First-principles data

At the HISS level, a Zn monovacancy in InGaZnO4 in P2/m (ordered-cation model, N↑ − N↓ equivalent to 0 μB at q = 0 and 1 μB at q = -1, q = 0 not in its lowest-energy configuration but a metastable one) (remark: one charge is never the lowest (negative U); may be a broken-symmetry spin state; such values missed their lab check) shows a vertical luminescence energy for conduction-band electron capture, initial defect charge 0 of 1.41 eV, a vertical excitation energy from the defect level to the CBM, initial charge state -1 of 3.93 eV, a classical (Franck-Condon) emission energy for radiative hole capture at charge -1 of 0.11 eV and a vertical valence-band-to-defect transition energy, initial charge 0 of 2.63 eV.

According to r2SCAN on HSE06 geometries, a complex of Ge at the Si position and an O monovacancy in α-quartz SiO2 in P3_221 (charge -1, spin 1/2, about C1 symmetry, nucleus: O with 1 Si at 1.58 Å and 1 Ge at 1.84 Å, 1.84 Å from the atom with the most spin) (remark: a lower, rearranged state exists) has a ¹⁷O quadrupolar coupling constant CQ of -5.23 MHz and a Voronoi atomic spin population ρ of 0.023 electrons.